Calculated properties

monoclinic Ta2CaNaN4 (space group P2/m, #10) by BEEF-vdW (remark: doubtful: it includes the strain energy of another functional's geometry) -> energy of mixing from CaTaN2 and NaTaN2 in the R-3m structure -8.488 meV/atom